Computed values

* TaV$_{4}$C$_{5}$ [I4/m]: r²SCAN density 7.83 g/cm³, energy above competing phases 88 meV/atom, cohesive energy 7.01 eV/atom, states at Fermi level 0.54 per eV per atom
* Ti4Cd3ZnB7 [P-3m1]: r²SCAN net magnetic moment 0.0 μB/atom
* CuIn$_{2}$Sn$_{2}$ [P4bm]: r²SCAN net magnetic moment 0.0 μB/atom
* Tl4Y7UCl28 [P1]: r²SCAN+rVV10 density 4.10 g/cm³, energy above competing phases 9 meV/atom, cohesive energy 4.45 eV/atom
* Ba4AgPd2O6Br2 [I4/mmm]: r²SCAN+rVV10 formation energy -1.9 eV/atom
* TlHf$_{2}$AsSe$_{2}$ [P-3m1]: r²SCAN+rVV10 (remark: with spin-orbit coupling) energy above competing phases 51 meV/atom
* Ba2LuHfHO5 [P4/mmm]: r²SCAN volume 15 Å³/atom
* Fe$_{3}$Co$_{3}$B$_{2}$Te [P4$_{2}$/mcm]: r²SCAN bulk modulus 131 GPa
* Sr2PN3 [Cmce]: r²SCAN+rVV10 shear modulus 67 GPa, Young's modulus 168 GPa
* Si$_{39}$C$_{41}$ [P-4m2], ion: Cu, by: interstitial, directions: 1: a learned potential (on structures that it relaxed and DFT didn't) migration barrier for interstitial Cu along the easiest path, by a learned potential 2.71 eV
* CdGeN$_{2}$ [I-42d]: HSE06+D3 formation energy -0.1 eV/atom
* ZrSnTe [P4/nmm]: r²SCAN calculated band gap 0.0 eV
* (01-11) Sc$_{2}$O surface [P-3m1]: r²SCAN+rVV10 surface energy 1.3 J/m2
* Ru$_{7}$IrO$_{16}$ [Immm]: r²SCAN net magnetic moment 0.0 μB/atom
* Ti$_{3}$NbN$_{4}$ [Cmmm]: r²SCAN volume 10 Å³/atom
* BaMgSi$_{4}$O$_{10}$ [P4/ncc]: HSE06 calculated least direct gap 6.21 eV
* ScHf$_{2}$Ti$_{6}$N$_{11}$ [Cm]: r²SCAN volume 11 Å³/atom
* (31-2) Hf$_{2}$GaAl surface [C2/m]: r²SCAN work function 4.5 eV
* Pd3PtGa4 [R3], slab: large: r²SCAN adsorption energy of H less that of S by r2SCAN 0.86 eV
* (2-1-16) Ba$_{9}$Pd$_{6}$O$_{2}$ surface [R3]: r²SCAN surface energy 0.5 J/m2
* Ag$_{2}$AlF$_{5}$ [Immm]: r²SCAN+rVV10 shear modulus 24 GPa, Young's modulus 66 GPa
* CuAuGa [P-62m]: r²SCAN volume 15 Å³/atom
* Ta$_{14}$Te$_{7}$Se$_{19}$ [R3]: a learned potential, on slabs that it relaxed and DFT didn't mean surface energy of the equilibrium shape, from slabs that a learned potential relaxed and DFT didn't 0.62 J/m², share of the equilibrium shape on its main form of face, from slabs that a learned potential relaxed and DFT didn't 44 %, flatness of the equilibrium shape, from slabs that a learned potential relaxed and DFT didn't 2.59, elongation of the equilibrium shape, from slabs that a learned potential relaxed and DFT didn't 1, sphericity of the equilibrium shape, from slabs that a learned potential relaxed and DFT didn't 0.80
* (112) Fe$_{4}$N$_{3}$ surface [I4/mmm]: r²SCAN surface energy 1.7 J/m2